silicon monovacancy near the interface of Al2O3 with the (001) face of silicon, 4.6 Å into the Si from interface 2, the lower (001) face of Si against Al2O3, at a site bonded to 4 Si; TASK (remark: one site in one model; a nearby site is lower; a lower state of another sort isn't counted; not converged with the cell's size; the same calculation in HSE06 missed its lab check); effective correlation energy U_eff at charge state -1: -0.35 eV
the aqueous cleavage of the Si-O bond of Si(OSiH3)3-OH (a cluster model of SiO2) by F⁻ with NH4⁺, 3 further explicit waters, etchant at 1 mol/L, its parts already together, associative path; ωB97M-V/SMD//B3LYP-D4 (remark: this method missed its lab check); relative electronic energy of the adduct intermediate (separated reactants set to zero): -55.3 kJ/mol; electronic energy of TS2 (Si-O bond cleavage and H transfer) relative to the separated reactants: -0.8 kJ/mol; relative electronic energy of the product complex (separated reactants set to zero): -20.7 kJ/mol
Ru [P63/mmc], ordered alloy with Sn on 1 of 16 Ru sites, neutral Ru15Sn cell of symmetry P-6m2, in tension along [0001], other stresses relaxed; r²SCAN (remark: run without spin, though a magnetic state lies lower at the highest stress); true stress at 1% elongation: 4.72 GPa; true stress at 2.5% elongation: 11.2 GPa; true stress at 5% elongation: 20.7 GPa; true stress at 7.5% elongation: 27.8 GPa; true stress at 8.8% elongation: 30.1 GPa; true stress at 10% elongation: 31.1 GPa
clean (100) surface of copper, Si atom (in H8NSi3; bonded to 3 H and N, and to Cu of the surface) of reacted trisilylamine (split into H8NSi3 (on Cu) and H (on Cu)), adsorbate coverage of 0.99 per nm²; r2SCAN+rVV10 (remark: other products may be lower); d_min(Si–H): 1.48 Å; longest Si–H bond length: 1.54 Å; interatomic distance between bonded Si and N atoms: 1.74 Å; Si–Cu bond length to the surface: 2.79 Å; vertical distance above the highest heavy atom of the adsorbate-free surface: 2.6 Å
gaseous Hf(allyl)(NMe2)3, name: (allyl)tris(dimethylamido)hafnium; ωB97M-V//ωB97X-D3(BJ); contribution of carbon 2p atomic orbitals to the molecular orbital holding the excess electron in the relaxed anion: 52 %; contribution of hafnium 5d atomic orbitals to the molecular orbital holding the excess electron in the relaxed anion: 27 %; contribution of hydrogen 1s atomic orbitals to the molecular orbital holding the excess electron in the relaxed anion: 7 %; residual weight of the relaxed anion's extra-electron orbital after projecting out the occupied free-atom shells: 6 %; root-mean-square (RMS) radius of the orbital occupied by the extra electron in the geometry-optimized anion: 2.0 Å
In-Ga-Zn oxide (amorphous, 4:1:1 metal atomic ratio), H atom (of a hydroxyl; nearest O at 0.991 and 1.85 Å; its O has In at 2.14 Å (which has 5 O), In at 2.30 Å (5 O), In at 2.34 Å (5 O)) at an O vacancy holding two H (charge +2; as one H on metal and a hydroxyl; the missing O was bonded to 4 In; nearest metals In at 2.1 Å, In at 2.3 Å, In at 2.5 Å, In at 2.6 Å and Ga at 3.3 Å); r²SCAN (remark: such values missed their lab check, which had only other elements; a learned potential made the glass); ²H quadrupolar coupling constant (C_Q): 0.218 MHz; EFG tensor asymmetry: 0.06
Aurivillius-phase strontium bismuth tantalate [Cmc21], Ce_Ta; r2SCAN with HSE06 band edges (remark: less sure for a partly filled d or f shell; the host's gap is unsure; not checked against measurements); (+/−) CTL above the VBM: 1.05 eV; (+/−) CTL below the CBM: 2.72 eV
amorphous In-Ga-Zn oxide (In:Ga:Zn = 3:1:2), H atom (of a hydroxyl; nearest O at 0.976 and 1.97 Å; its O has Zn at 2.08 Å (which has 5 O), In at 2.16 Å (6 O)) at interstitial H (charge +1; as a hydroxyl; nearest metals In at 2.4 Å, In at 2.4 Å, Ga at 2.4 Å, Zn at 2.6 Å and Zn at 3.2 Å); LAK on r2SCAN geometries (remark: such values missed their lab check, which had only other elements; a learned potential made the glass); ²H quadrupolar coupling constant (C_Q): 0.256 MHz; EFG tensor asymmetry: 0.07
isolated slab with 2 metal-atom layers built from bulk antipolar Pbca ZrO2 in the (001) orientation, pristine surface, indexed using lattice parameters 10.1, 5.3 and 5.1 Å; HSE06 on r2SCAN+rVV10 geometries (remark: not checked against measurements; the film left that phase as it relaxed, and what it became depends on the search; the k-mesh can miss a band edge); computed VBM–CBM gap (counting any surface states): 6.1 eV
a-SiO2 functionalized with OH at 4.1 groups/nm², Br atom (in Br2Sn; bonded to Sn; one of 2 alike) of the adsorbed product of the step O-H* + O-SnBr3* → (O)2SnBr2* + HBr (earlier: SnBr4 binds at O-H and loses Br as HBr), adsorbate coverage of 0.69 per nm²; r2SCAN ΔSCF on r2SCAN+rVV10 geometries (remark: not checked against measurements; one small patch, and a learned potential made the glass; the surface is metastable, as it has a lower form; the product may have lower forms); Br 3d5/2 BE shift (reference: Br attached to Sn in SnBr4 vapor): 0.00 eV; initial-state contribution to the Br 3d5/2 core-level shift relative to Br bonded to Sn in gas-phase SnBr4: 0.45 eV; final-state effect on the Br 3d5/2 core-electron binding energy shift from Br bonded to Sn in gaseous SnBr4: -0.45 eV
crystalline GaAlAs2 (P-4m2) with 6.8×10²⁰ cm⁻³ of Mg impurities at 6.25% Al-site occupancy, ordered-alloy model without spin-orbit coupling, periodic arrangement of neutral dopant atoms, undoped bulk r2SCAN cell dimensions; r²SCAN (remark: the same calculation in HSE06 missed its lab check); computed ΔE_g (undoped host, same hole density, jellium background): 0.013 eV; optical band gap widening (undoped host, same hole concentration, jellium background): 0.275 eV; Drude effective mass of the pure host with as many valence-band holes on a homogeneous negative background: 0.486 m_e; unscreened plasmon energy of the undoped host at matched hole density in a homogeneous neutralizing background: 1.39 eV
near-interfacial Si DB (three back bonds to O) with added S in a stack of SiO2 on {0001}-oriented 4H-SiC, 4.6 Å into the a-SiO2 from interface 1, (0001) Si face of 4H-SiC in contact with SiO2; HSE (remark: one site in one model; the site was built around H, so may be tight; a lower structure may be missing; not checked against measurements); sulfur binding energy (positive when bound, relative to the free atom) for a charge-conserving reaction at q = 0: 3.62 eV; sulfur binding energy (positive when bound, relative to the free atom) for a charge-conserving reaction at q = -1: 4.85 eV; BE vs. free S atom (E_F at 4H-SiC VB edge, positive = bound): 1.56 eV; binding energy with respect to free atomic sulfur for a mid-gap Fermi level in 4H-SiC (positive means favourable): 3.12 eV; binding energy relative to an isolated S atom with the Fermi level at the conduction band minimum of 4H-SiC (positive = bound): 4.85 eV
•O=Hf2 center near the interface of a-HfO2 with single-layer MoS2, 1.2 Å into the amorphous HfO2 from interface 1, total charge 0, reaction: O-H → bare O + H on a nearby anion; r2SCAN+rVV10 + harmonic transition-state theory (remark: one path at one site in one model; only H's modes are counted; no tunnelling; not checked against measurements); forward H/D kinetic isotope effect at 125 °C: 3.3; forward H/D kinetic isotope effect at 400 °C: 2.3
wurtzite GaN [P63mc], As on N's site next to B on Ga's site, charge 0, Cs symmetry, local vibrational mode: the 2nd highest of 5; r²SCAN (remark: may lie within the host's longitudinal optical band); fractional contribution of the defect's boron atom to the kinetic energy of the mode: 0.34; fraction of the mode's kinetic energy on one N atom 1.65 Å from the defect B atom: 0.17; kinetic energy distribution (KED) fraction for the more strongly contributing of 2 N atoms located 1.63 Å from the defect B: 0.07; fractional contribution to the mode's kinetic energy from the smaller contributor of 2 nitrogen atoms 1.63 Å from the defect's boron: 0.07; inclination to the c axis of the motion of the boron atom in the defect: 87 deg
HfO2(-111) (monoclinic, hydroxylated, terminal OH 2.3/nm², bridging OH 2.3/nm²), band of the Hf-O stretch of OH bonded to two Hf (the lower in wavenumber of 2 such; one mode per cell) at the reacting site after the step O-HfCl3* + H2O → O-HfCl2(OH)* + HCl (earlier: HfCl4 binds at O-H and loses Cl as HCl), 1.3 nm² surface cell; GGA-PBEsol (remark: the product may have lower forms); mean internuclear distance r of the bonds taking part in the stretch: 2.143 Å
Y-P co-doped m-Hf0.5Zr0.5O2 (P21/c), 3.12 cat% Y and 3.12 cat% P, fully relaxed Hf15Zr15YPO64 supercell, one special quasi-random structure; HSE (remark: not checked against measurements); orientationally averaged ε_∞: 4.30
zero-bias MIM junction of FE HfO2(001) (Pca2_1) with W(110) on both sides, 8 cation planes thick, bcc W strained to fit the film, abrupt single-domain model, polarization counted from cubic fluorite, with 1/2 H added for each outermost cation at its top interface, polarized away from the top interface; RPBE on r2SCAN+rVV10 geometries (remark: not checked against measurements); electron barrier shift ΔΦ_e at the upper interface (nonstoichiometric minus stoichiometric): 0.14 eV
reaction Ti(C6H6)2* → Ti(cyclo[CCHCHCHCHCH])(C6H6)* + H* on Si-terminated C54-TiSi2(111) precovered with 7.7 CH3 per nm², supercell area of 1.82 nm²; harmonic transition-state theory on RPBE//rev-vdW-DF2 (remark: the surface itself rearranges; the layer rearranges into a higher form than its reference, and a lower one may exist; the barrier may be too low, as DFT didn't follow the whole path; may be too fast, as any rise to the separated fragments isn't counted); log10(reaction probability per collision from the gas) at 300 °C, site blocking by the layer ignored: -46.0
IrCl3* + Zn* → IrCl2* + ZnCl* on Ir(111) predosed to 15.5 Zn per nm², supercell area of 1.03 nm²; r2SCAN+rVV10//rev-vdW-DF2 (remark: the same calculation in rev-vdW-DF2 missed its lab check on clean surfaces' barriers; it may split as it lands; the path may rise further; the barrier may be too low, as DFT didn't follow the whole path; only an estimate, as no saddle converged; the top lies below the separated reactants or products); activation energy E_a (reference: reactants adsorbed separately): -0.79 eV
non-crystalline In-Ga oxide of metal composition In:Ga = 2:1, O atom (bonded to 2 In and 1 Ga at 1.80 to 2.32 Å), quenched, defect-free, sample ID 3; LAK on r2SCAN geometries (remark: such values missed their lab check; a learned potential made the glass); ¹⁷O quadrupole coupling constant (C_Q): 4.21 MHz
diamond cubic silicon, Mn_i-Ga_Si complex, +1 charge state, S = 5/2, near-C3v symmetry; DD-PBE0 on HSE06 geometries; N↑ − N↓ summed over all Ga atoms: 0.07 electrons; N↑ − N↓ summed over all Mn atoms: 3.88 electrons; N↑ − N↓ summed over all Si atoms: 1.05 electrons
a shorted capacitor of polar (Pca21) ZrO2 (001) between W(110) electrodes, 8 cation planes thick, bcc W strained to fit the film, abrupt single-domain model, polarization counted from cubic fluorite, with 1/2 H added for each outermost cation at its top interface, at the top electrode; TASK on r2SCAN+rVV10 geometries (remark: the same calculation in r2SCAN+rVV10 missed its lab check; includes any change in the interface's bonding); n-type SBH difference between polarization states (away from minus toward the electrode): -0.18 eV
(33-65) twin boundary of WC-structured TaN; r²SCAN (remark: a lower structure may exist); largest interstitial void radius, measured to the nearest nucleus: 2.19 Å
pentamolybdenum trisilicide [I4/mcm], W5Si3 structure, under uniaxial tensile stress along [110]; r²SCAN; separation of the molybdenum–silicon neighbours most extended by the load at 0% applied tensile strain: 2.528 Å; separation of the molybdenum–silicon neighbours most extended by the load at 1% applied tensile strain: 2.545 Å; separation of the molybdenum–silicon neighbours most extended by the load at 2.5% applied tensile strain: 2.571 Å; separation of the molybdenum–silicon neighbours most extended by the load at 5% applied tensile strain: 2.617 Å; separation of the molybdenum–silicon neighbours most extended by the load at 7.5% applied tensile strain: 2.661 Å; separation of the molybdenum–silicon neighbours most extended by the load at 10% applied tensile strain: 2.706 Å
non-crystalline In-Ga oxide of metal composition In:Ga = 3:1, O atom (bonded to 3 In and 1 Ga; 3.04 Å from the defect) at interstitial H (charge +1; as a hydroxyl; nearest metals In at 2.7 Å, In at 2.7 Å, In at 2.8 Å, In at 2.9 Å and In at 3.0 Å); HSE06 on r2SCAN geometries (remark: such values missed their lab check; a learned potential made the glass; includes a lasting rearrangement of the glass); ¹⁷O quadrupole coupling constant (C_Q): 3.67 MHz
SiH4 adsorbed on Si-terminated tetragonal WSi2(112) precovered with 6.4 Br per nm², 1.24 nm² cell; RPBE//rev-vdW-DF2 (remark: the same calculation in rev-vdW-DF2 missed its lab check on clean surfaces; the surface itself rearranges; the layer has a lower arrangement that the search missed); surface binding energy of the adsorbate, E_b (negative if bound): 0.30 eV; shift in adsorption energy vs. the clean surface (positive if weaker): 0.20 eV
titanium [P63/mmc], Na diffusion by exchange with a vacancy, substitutional on the Ti site, paired with V_Ti; RPBE on r2SCAN geometries (remark: not checked against measurements; a structure wasn't relaxed in its final electronic state); migration barrier in all three dimensions: 0.73 eV; maximum saddle-point energy of the dopant-moving jumps, with the lowest dopant–vacancy pair as zero: 0.16 eV; solute–vacancy binding enthalpy at 0 K (positive when the pair is bound): 0.37 eV
gas-phase dissociative ionization e⁻ + TiH(NHMe)3 → TiH(NHMe)2⁺ + NHMe + 2 e⁻; CCSD(T)//ωB97X-D3(BJ) (remark: not checked against measurements); 0 K thermochemical threshold energy: 10.35 eV
gaseous MnEt(CO)4, name: tetracarbonyl(ethyl)manganese; r2SCAN-D4//ωB97X-D3(BJ) (remark: not checked against measurements); adiabatic electron affinity EA_ad (anion undergoes rearrangement): 1.73 eV; vertical detachment energy of the rearranged negative ion: 2.62 eV
4H-silicon carbide, Sc_C, 4H, h-site C, charge +3, 2 unpaired electrons, Sc off-site, interstitial-plus-vacancy-like, no free-carrier scattering, 1×10²⁰ cm⁻³; PBEsol (partly with r2SCAN force constants) + T-matrix and Boltzmann transport (remark: the same calculation in r2SCAN missed its lab check on dopants that give free carriers; the defect's scattering is probably a little low; leaves out scattering by the defect's spin or reorientation; from a small supercell, whose images affect the defect strongly); mode-averaged phonon-defect scattering rate at ν = 2 THz: 1.3 ns⁻¹; mode-averaged phonon-defect scattering rate at ν = 3 THz: 12 ns⁻¹; mode-averaged phonon-defect scattering rate at ν = 4 THz: 230 ns⁻¹; mode-averaged phonon-defect scattering rate at ν = 6 THz: 120 ns⁻¹; mode-averaged phonon-defect scattering rate at ν = 8 THz: 200 ns⁻¹; mode-averaged phonon-defect scattering rate at ν = 12 THz: 220 ns⁻¹
Ag(111) surface carrying 20.8 adsorbed oxygen atoms per nm², with no termination before adsorption, reaction 1/2 O2(g) → O(surface), 0.86 nm² supercell; r2SCAN+rVV10 (remark: this method missed its lab check; a rebuilt layer, which a real surface needn't reach; the slab may be too thin); mean energy of reaction for building up this coverage from zero: -0.49 eV; incremental reaction energy, averaged from 13.9 per nm² up to this coverage: -0.37 eV
clean (110) surface of Ta, reaction Mo(CO)6 → Mo(CO)5* + CO* (dissociative adsorption), 1.23 nm² supercell; RPBE//r2SCAN+rVV10 (remark: not checked against measurements); adsorption energy before reaction (negative if bound): -5.63 eV; reaction energy relative to the separated reactants: -4.55 eV; energy of the product at the best site found, relative to the separated reactants: -5.38 eV